Computed values

Compound & Space group & Method & Formation energy [eV per atom] & experiment \\
\hline
BaPrInTiO6 & Pc & r2SCAN & -3.06 & - \\
aluminum hafnium vanadium oxide (AlHfVO$_{6}$) & P2$_{1}$2$_{1}$2$_{1}$ & r2SCAN & -3.10 & - \\
BaBiVO5 & P1 & r2SCAN+rVV10 & -2.53 & - \\
ZrTa2C2 & R3m & r2SCAN & -0.73 & - \\
intermetallic Mn$_{5}$Co$_{2}$Al & P4/nmm & r2SCAN & -0.26 & - \\
copper magnesium vanadium oxide (CuMgV$_{2}$O$_{6}$) & C222$_{1}$ & r2SCAN+U & -2.13 & - \\
cobalt vanadium tungsten nitride (CoVWN$_{4}$) & P3m1 & r2SCAN & -0.49 & - \\
barium yttrium copper oxide (BaYCuO$_{3}$) & Pbcm & r2SCAN+rVV10 & -2.71 & - \\
calcium yttrium oxide (Ca$_{2}$Y$_{2}$O$_{5}$) & P$\bar{3}$m1 & r2SCAN & -3.52 & - \\
intermetallic ZrFeSn$_{2}$ & Pmma & r2SCAN & -0.30 & - \\
Li5N & C2/c & r2SCAN & -0.26 & - \\
potassium copper sulfide (KCuS) & P6$_{3}$/mmc & r2SCAN+rVV10 & -0.84 & - \\
Sr3SnOSe4 & Pmc21 & r2SCAN & -1.95 & - \\
Sr5GeAs2 & P21/c & r2SCAN & -1.07 & - \\
SrSnO & P4/mmm & r2SCAN & -1.70 & - \\
Rb$_{5}$ZnGeBr$_{3}$ & Cmcm & r2SCAN & -1.20 & - \\
ordered AlSb$_{0.8}$P$_{0.2}$ & Cc & r2SCAN+rVV10 & -0.30 & - \\
RuNb2O5 & P-1 & r2SCAN & -2.43 & - \\
gallium sesquisulfide & Cmc2$_{1}$ & r2SCAN+rVV10 & -0.81 & Ga2S3 (Cc): formation enthalpy -1.07 eV/atom (298 K) \\
NiAuNO$_{5}$ & P1 & r2SCAN+rVV10 & -0.47 & - \\
tantalum nitride (Ta$_{3}$N$_{2}$) & P6$_{3}$/mmc & r2SCAN & -0.99 & - \\
strontium magnesium iridium oxide (Sr$_{2}$MgIrO$_{6}$) & I4/m & HSE06 & -2.09 & - \\
zirconium tungsten telluride (ZrWTe$_{4}$) & P$\bar{1}$ & r2SCAN+rVV10 & -0.57 & - \\
copper titanium oxide (Cu$_{2}$TiO$_{5}$) & P6$_{3}$/mmc & r2SCAN & -1.31 & - \\